Task: estimate the evGW0@PBEsol result for CoAsO4 (Pnc2).
Answer: calculated widest gap near the Fermi level 1.827 eV and calculated gap between filled and empty levels 1.827 eV

Task: estimate the SOGGA result for Sb substituting for Si in LiGaSi2O6 (C2/c) (1 in 8) (remark: doubtful: it includes the strain energy of another functional's geometry).
Answer: substitution energy 6.4 eV

Q: What does DFT-HSE06 give for a neutral Cu-on-Zn antisite defect in rhombohedral CuIrSrZn (#160) (pure-element reservoirs, 32-atom supercell) (remark: doubtful: it includes the strain energy of another functional's geometry)?
A: The formation energy is 0.7 eV.

Q: What does DFT-PBEsol give for the (100) surface of BeCN2 (I-4m2) (11.8 Å film)?
A: The surface energy is 0.5 J/m2.

Q: What does DFT (LDA) give for a neutral Ni-on-Ge antisite in YNiGe (Pnma) (24-atom cell, from the pure elements) (remark: doubtful: it includes the strain energy of another functional's geometry)?
A: The formation energy is 1.8 eV.

Q: What does DFT-r2SCAN give for the (100) tetragonal BaBiLi surface (#129) (film 12.4 angstroms in thickness) (remark: doubtful: it includes the strain energy of another functional's geometry)?
A: The surface energy is 0.6 J/m2.

Q: What does r²SCAN+rVV10+SOC give for monoclinic BaGePbSr (#5)?
A: The density of states within about 0.4 eV of the Fermi level is 0.375 states/eV per atom.

Task: estimate the DFT-r2SCAN result for monoclinic Fe₅GaNi₆ (#12).
Answer: formation energy -0.1 eV/atom

Q: What does DFT-r2SCAN give for V substituting for Ta (site 1 of 2) in Ta2WMoS8 (P3m1) (1 in 6)?
A: The largest spin moment on one atom is 1.470 μB.

Q: What does DFT-PBEsol give for the neutral Mn vacancy in cubic CrGaMn₂ (#225) (32 atoms per supercell) (remark: doubtful)?
A: The density of states within about 0.4 eV of the Fermi level is 0.880 states/eV per atom and the spin polarisation near the Fermi level is -57.95 %.

Task: estimate the MACE-MPA-0 (machine-learned potential) result for Ni substituting for Cu in YCuBC (P4/nmm) (1 in 8).
Answer: substitution energy -0.7 eV

Q: What does DFT-HSE06 give for a neutral Al-on-As antisite defect (site 1 of 2) in tetragonal Al₃As₄In₂Sb (#119) (pure-element reservoirs, 30-atom supercell) (remark: doubtful: it includes the strain energy of another functional's geometry)?
A: The formation energy is 3.4 eV.

Q: What does DFT-HSE06 give for rhombohedral Hf₂NiPdSi₂ (#160)?
A: The volume is 17 Å³/atom.

Task: estimate the DFT-HSE06 result for the (11-20) rhombohedral BiCa₂LaO₆ surface (#148) (film 12.0 angstroms in thickness).
Answer: electron affinity 3.2 eV

Q: What does HSE06+BSE give for Sb6TeO12 (R-3)?
A: The binding energy of the lowest direct exciton is 0.816 eV, the energy of the lowest bright exciton is 3.464 eV and the refractive index at 589 nm with excitons is 2.263.

Q: What does DFT-PBEsol give for tetragonal NiPtTa₄ (#124)?
A: The calculated band gap is 0.0 eV.